First-principles data

| compound | space group | case | method | remark | result |
|---|---|---|---|---|---|
| Ra2Sc2O5 | Pbam | - | r2SCAN | - | shear modulus μ 54 GPa; E 139 GPa |
| tetragonal Mo5Si3 | I4/mcm | - | r²SCAN, for the best-conducting or the mean polarisation | above a zero of ε1 at 0.51 eV that is too damped to count | lowest plasmon energy for the most conductive or the average polarisation 22.26 eV |
| Ba2 Bi1 Lu1 O6 | R-3 | - | r2SCAN | - | ε_elec from r2SCAN 4.60 |
| Hg2 Sr3 | P4/mbm | wavelength: 555, thickness: 10 | PBEsol, from the optical spectrum | - | ωp,intra 2.69 eV |